compound	space group	system	method	result
La2Ti2O5Se2	C2/m	-	r²SCAN	wavenumber of the highest-lying longitudinal polar phonon 1014 cm⁻¹
MgNb2O6	P21/c	300 K	r²SCAN	median mean free path Λ of thermal energy carriers 25 nm; median phonon group velocity (heat-carrying modes) 3.3 km s⁻¹; median relaxation time of heat-carrying phonons 6.3 ps
La3ScO6	R-3	300 K	r²SCAN	third- to second-order force ratio F3/F2 in percent at classical thermal displacements 14; percent of heat-carrying phonon scattering due to four-phonon processes 3; tunnelling contribution as a percentage of thermal conductivity 8
RbK2Mn2F7	I4/mmm	-	r²SCAN+U	root mean square atomic displacement (F, ∥ c, 298 K) 0.139 angstrom; root mean square atomic displacement (F, ⊥ c, 298 K) 0.158 angstrom